Task: estimate the N12 result for rhombohedral MgHg$_6$Se$_5$Te$_2$ in #160.
Answer: volume 30.8 Å^3/atom

Q: What does HSE06 give for layered LiNbO$_2$ (biaxially strained by -1% in the (10$\bar{1}$0) plane)?
A: The lowest zone-center optical phonon frequency (negative if imaginary) is 72.45 1/cm.